{"formula": "SrCaAuSb", "sg": "F-43m", "xc": "r2SCAN+rVV10", "mean phonon frequency (Sr) [cm-1]": 111, "mean phonon frequency (Ca) [cm-1]": 139, "mean phonon frequency (Au) [cm-1]": 35, "mean phonon frequency (Sb) [cm-1]": 95}
{"formula": "BiCu2InSe4", "sg": "I-42m, tetragonal", "xc": "r2SCAN and r2SCAN+rVV10", "electronic permittivity": 10.6, "ionic permittivity": 4.88, "refractive index": 3.25, "birefringence": 0.054, "reflectance below the gap": 0.281, "electronic polarisability [Å³ per formula unit]": 37.5}